Computed values

According to DFT-HSE06, Tl4Ba3S5 in P-3m1, No. 164 has a computed band gap of 1.49 eV. According to DFT-r2SCAN, Li2YCu2Si2 in R-3m has a net magnetic moment of 0.00 μB per atom.